Calculated properties

hexagonal La2O3 in #164, nearest-neighbor Al(La)–Vac(O) pair, charge -1, spin 1/2, on the O site with 4 La at a mean 2.39 Å, about Cs symmetry, nucleus: La with 6 O at 2.35 to 2.86 Å, 3.83 Å from the atom with the most spin
functional: HSE06 hybrid DFT
net spin within the atom's Voronoi cell: 0.139 electrons
l = 0 projected spin population in the atom's PAW sphere: 0.003 electrons
net p-electron spin within the atom's projector augmented-wave sphere: 0.005 electrons
d-orbital spin population in the atom's PAW sphere: 0.051 electrons
f-electron spin density integrated over the atomic PAW sphere: 0.007 electrons

amorphous Al2O3 with 7.2 F per nm², etch step HBr(g) → Br (on 1 Al) + H (on 1 O), with the surface's O-Al and O-Al parted (HBr splitting its H-Br bond, starting over Al and O), 1.11 nm² cell
functional: HSE06-D3(BJ)//r2SCAN+rVV10
remark: not checked against measurements; a lower path may exist; a surface atom is also pulled from its site; one patch of a glass that a learned potential made; the surface is metastable, as it has a lower form
reaction barrier measured from the adsorbed initial state: 0.42 eV
E(TS) − E(separated reactants): -0.26 eV
energy barrier for the reverse reaction: 0.92 eV

Si(100)-(2×1), with one Cl on each dimer atom, surface Cl atom (bonded to Al of the adsorbate; 2.5 Å above the adsorbate-free surface's top heavy atom) beside reacted AlMeCl2 (split into AlCl3 (with Cl from the slab, with no bond to the surface) and CH3 (on Si)), coverage 0.85 per nm²
functional: r2SCAN ΔSCF on r2SCAN+rVV10 geometries
remark: its lab check passed, but had no case like this; other products may be lower
Cl 2p3/2 core-level binding energy (CLBE, from the surface's pre-adsorption vacuum level, aligned to one measured peak): 204.85 eV

cubic Y2O3, nearest-neighbor Al(Y)–Hf(Y) pair, charge -1, C1 symmetry, local vibrational mode: the 2nd highest of 2 found about its light atoms, mainly a stretch of O-Al
functional: r2SCAN meta-GGA
normalized kinetic energy distribution (KED) weight in the mode for a neighboring O atom 1.78 Å away from the defect's Al: 0.59
kinetic energy distribution (KED) fraction for the Al atom in the defect: 0.19
normalized kinetic energy distribution (KED) weight in the mode for a neighboring O atom 1.76 Å away from the defect's Al: 0.07

Si interstitial in a-Ru80P20, initially placed in the largest voids and relaxed, averaged over sites
functional: PBEsol on r2SCAN geometries
remark: not checked against measurements; a learned potential made the glass
solution energy relative to bulk Si: -0.83 eV

reconstructed variant of F-bearing amorphous SiO2, one impact of a neutral 5 eV O atom, θ = 0° from the surface normal, impact parameter b = 0.56 Å (F, depth 1.4 Å) and 0.92 Å (Si, depth 2.3 Å), T_slab = 0 K, depth = 0 at the topmost host atom, negative above
functional: r2SCAN molecular dynamics
remark: the total energy wasn't well conserved; one trajectory, not a mean; a learned potential made the glass
kinetic energy of the target slab 1.2 fs into the simulation: 0.00 eV
kinetic energy of the target slab 9.3 fs into the simulation: 0.00 eV
kinetic energy of the target slab 17.8 fs into the simulation: 0.14 eV
kinetic energy of the target slab 32.7 fs into the simulation: 1.60 eV
kinetic energy of the target slab 47.7 fs into the simulation: 1.61 eV
kinetic energy of the target slab 64 fs into the simulation: 0.99 eV

antiferrodistortive SrTiO3, point defect Co(Ti), charge +1, spin 1, about C1 symmetry, nucleus: Ti with 6 O at 1.84 to 2.11 Å, 3.96 Å from the atom with the most spin
functional: DD-PBE0 on HSE06 geometries
remark: not checked against measurements; a lower, rearranged state exists; some of the distortion may be the host's own
⁴⁷Ti QCC: 15.4 MHz

bimolecular gas-phase exchange HfF4 + SiH2I2 → HfF3I + SiH2FI
functional: ωB97X-D3(BJ)
activation entropy ΔS‡ at 298 K and 1 bar for the singlet pathway from isolated reactants: -160.9 J/(mol K)
zero-point energy of the singlet transition state relative to the separated reactants: 3.5 kJ/mol

clean InP(110), F atom (in F3S, which has no bond to the surface; bonded to S; F-S 1.58 Å; one of 2 alike) of reacted SF6 (split into F3S (with no bond to the surface), 2 × F (on In) and F (on P)), adsorbed at an areal density of 0.68/nm²
functional: HSE06 ΔSCF on r2SCAN+rVV10 geometries
remark: its lab check passed, but had no case like this; other products may be lower; less sure, as electrons probably drifted into a level that the hole pulls down
F 1s core-level binding energy (CLBE, from the surface's pre-adsorption vacuum level, aligned to one measured peak): 692.92 eV

cassiterite (SnO2), point defect Ga(Sn), charge state +1, free-carrier scattering neglected, defect concentration 1 × 10²⁰ cm⁻³
functional: r2SCAN + T-matrix and Boltzmann transport
remark: this method missed its lab check on dopants that give free carriers; the defect's scattering is probably a little low
lattice thermal conductivity perpendicular to the c axis at 300 K: 28.1 W/mK
lattice thermal conductivity along the c axis at 300 K: 38.0 W/mK

Si0.75Ge0.25(001)-(2×1) with H background coverage around the reaction site, reaction Ge2H6(g) → GeH3* + GeH3* (dissociative adsorption) at the two atoms of one dimer (bare Si and bare Si), 2.41 nm² slab cell
functional: transition-state theory on r2SCAN+rVV10
remark: this method missed its lab check on barriers; a lower path may exist; a structure isn't fully relaxed; one random arrangement of the alloy
lg(k/s⁻¹), adsorbed state → TS, at 800 °C: 9.5
lg(k/s⁻¹), adsorbed state → TS, at 1000 °C: 10.1

monoclinic HfO2 in P21/c, La on Hf's site next to Sn on Hf's site, charge 0, spin 1/2, about C1 symmetry, nucleus: Hf with 7 O at 2.02 to 2.30 Å, 2.16 Å from the atom with the most spin
functional: HSE06 hybrid DFT
net spin within the atom's Voronoi cell: -0.002 electrons
d-orbital spin population in the atom's PAW sphere: -0.002 electrons

GaAl3P4 in P-43m, As on Al's site, an ordered alloy
functional: HSE06 hybrid DFT
nearest-neighbor As-P distance (charge state +2): 2.34 Å
displacement of As from the lattice site in charge state +2: 0.02 Å

the reaction Al(C2H5)2* → Al(C2H5)* + C2H5* on Al-terminated NiAl(100)
functional: rev-vdW-DF2
remark: this method puts whole depositions too far uphill
reaction energy relative to isolated adsorbed species, without coadsorbate interactions: -0.82 eV

gas-phase dissociative electron attachment e⁻ + GaMe3(thf) → GaMe2(thf)⁻ (as loosely held pieces) + CH3, thf: tetrahydrofuran
functional: B2GP-PLYP-D3(BJ)//ωB97X-D3(BJ)
remark: not checked against measurements
thermochemical onset at 0 K: 2.66 eV

a bilayer of GaSe-type GaInS2 (S-In-Ga-S from the bottom) on GaSe-type GaInS2 (S-Ga-In-S from the bottom) in AbbA AbbA stacking, sites lettered from the bottom, anions in capitals
functional: r2SCAN+rVV10
remark: not checked against measurements
ΔE vs. AbbA BccB stacking: 68.34 meV per unit cell
d_int (distance between the layers' facing atomic planes): 3.722 Å

AlN, nearest-neighbor Y(Al)–Vac(N) pair, charge 0, spin 1/2, about Cs symmetry, nucleus: Al with 3 N at 1.86 to 1.93 Å, 2.98 Å from the atom with the most spin, mean of 2 alike
functional: r2SCAN on HSE06 geometries
remark: the sign means little, as η is near 1
e²qQ/h of ²⁷Al: -5.43 MHz

Ti3SiC2 in #194, Na interstitial migration
functional: r2SCAN meta-GGA
sodium Bader net charge in the minimum-energy state: 0.69 e
local magnetic moment on Na in the most stable configuration: 0.08 μ_B
relaxation volume in the lowest-energy state: 17.1 Å³
nearest sodium-titanium separation in the lowest-energy state: 2.77 Å
nearest sodium-silicon separation in the lowest-energy state: 2.97 Å
nearest sodium-carbon separation in the lowest-energy state: 3.55 Å

zinc-blende ZnS in #216, point defect Pb(Zn), charge state +2
functional: r2SCAN meta-GGA
average Bader charge of 4 S atoms 2.5 Å from the defect center: -0.79 e
average Bader charge of 11 Zn atoms 3.9 Å from the defect center: 0.94 e

GaN, nearest-neighbor Li(Ga)–Mn(Ga) pair, charge 0, Cs symmetry, local vibrational mode: the 7th highest of 7, in a phonon gap
functional: r2SCAN meta-GGA
remark: its lab check passed, but had no case like this
harmonic isotope shift for ⁷Li → ⁶Li substitution at the defect Li site: 25.3 cm^-1

V_O near the interface of orthorhombic HfO2 with its (100) face on amorphous SiO2, at a depth of 4.4 Å in amorphous SiO2 from interface 1, 2-fold coordinated by Si
functional: TASK
remark: one site in one model; not converged with the cell's size; the same calculation in HSE06 missed its lab check
effective correlation energy U for defect charge q = +1: 0.02 eV

amorphous In2O3, O atom (bonded to 4 In at 2.15 to 2.24 Å), defect-free, quenched sample 6
functional: HSE06 on r2SCAN geometries
remark: such values missed their lab check; a learned potential made the glass; the sign means little, as η is near 1
¹⁷O quadrupole coupling constant (C_Q): 1.90 MHz

gas-phase dissociation Pt(CO)3(NMe3)⁺ → Pt(CO)2(NMe3) + CO⁺
functional: ωB97M-V//ωB97X-D3(BJ)
remark: not checked against measurements
ΔE of dissociation at 0 K: 7.71 eV

N2H4* → NH2NH* + H* on acac-precovered Mo(110) (2.3 acac/nm²), 1.75 nm² cell, acac: acetylacetonate
functional: rev-vdW-DF2
remark: this method missed its lab check on clean surfaces' barriers; the layer has a lower arrangement that the search missed; the clean surface's cell may differ in width
ETS(covered) − ETS(clean), both relative to the gas phase: 0.36 eV